Calculated properties

In2ZnTi (P4/mmm) / WC / computed band gap 0.00 eV
LuCs3F6 (Fm-3m) / MS2 (remark: doubtful: it includes the strain energy of another functional's geometry) / formation energy -3.27 eV/atom
β-O (R-3m) / TM / average electron effective mass 2.97 m0
RhAgSi2 (P21/m) / DFT-LDA (remark: doubtful: it includes the strain energy of another functional's geometry) / formation energy -0.28 eV/atom
C14H8S6 (P21/c), 4 GPa / rVV10 / computed lowest direct band-gap energy E_dir 1.084 eV
AlV2C MAX phase (P63/mmc), +2.25% (10-10) biaxial strain, out-of-plane dimension fixed / GGA-PBEsol / computed band gap 0.00 eV; vs measured: unstrained AlV2C (MAX phase, P63/mmc): band gap = 0 eV (a metal, no gap)
Pt3Fe5 (P4/mmm) / BEEF-vdW / average DOS within approximately ±0.2 eV of the Fermi level 0.963 states/eV per atom / electron spin polarization in an energy window around E_F -58.85 % / maximum local spin moment 2.759 μB
gamma′-Ni3Ti / PET-OMat-S (machine-learned potential) / Debye temperature from elastic constants 499.0 K
TaB12 (Fm-3m) / LAK / formation energy 0.00 eV/atom
CdB2C8N8 (P-3m1) / HSE06+BSE / exciton binding energy (lowest direct state) 2.979 eV / photon energy of the first optically allowed exciton resonance 5.766 eV / BSE refractive index at 589 nm 1.621
Sn6Pb2Se7S (Cm), +2% (010) biaxial strain / rev-vdW-DF2 / average electron effective mass 0.23 m0
γ-Ti3O5 / PBEsol+DMFT / largest long-lived d-shell local moment in the paramagnetic state 0.453 μB / maximum equal-time d-shell moment 1.347 μB / quasiparticle mass enhancement factor m*/m_b 1.565